DFT results

amorphous InGaZnO$_{4}$ with a low mass density of 5.53 g cm⁻³, O atom (bonded to 2 In and 1 Ga; 3.88 Å from the defect) at interstitial H (charge -1; as H on metal; nearest metals Zn at 1.7 Å, Zn at 1.7 Å, Ga at 3.3 Å, Zn at 3.5 Å and In at 3.7 Å) | LAK on r2SCAN geometries (remark: such values missed their lab check; a learned potential made the glass; usually not the lowest form at this charge) | C_Q(¹⁷O): 5.45 MHz
indium zinc oxide (amorphous, 1 In per 3 Zn), O atom (bonded to 2 In and 2 Zn; 3.69 Å from the defect) at interstitial H (charge +1; as a hydroxyl; nearest metals Zn at 2.4 Å, Zn at 2.4 Å, Zn at 2.5 Å, Zn at 2.9 Å and Zn at 2.9 Å) | DFT-r2SCAN (remark: such values missed their lab check; a learned potential made the glass) | C_Q(¹⁷O): 2.58 MHz | quadrupolar asymmetry parameter η$_{Q}$: 0.34
a-In–Ga–Zn–O with cation ratio In:Ga:Zn = 3:1:1, O atom (bonded to 3 In; 3.30 Å from the defect) at interstitial H (charge -1; as a hydroxyl; nearest metals In at 2.7 Å, In at 2.8 Å, In at 2.9 Å, Ga at 2.9 Å and Zn at 3.1 Å) | HSE06 on r2SCAN geometries (remark: such values missed their lab check; a learned potential made the glass; it may ionize in a larger cell; metals trap two of the electrons, and in HSE06 such forms are almost never as stable as charge +1; includes a lasting rearrangement of the glass) | C_Q(¹⁷O): 2.25 MHz
amorphous In-Ga-Zn oxide (In:Ga:Zn = 4:1:1), O atom (bonded to 2 In, 1 Ga and 1 Zn at 2.12 to 2.20 Å), defect-free, quenched sample 2 | r2SCAN with semicore states (remark: such values missed their lab check; a learned potential made the glass; the sign means little, as η is near 1) | C_Q(¹⁷O): 1.67 MHz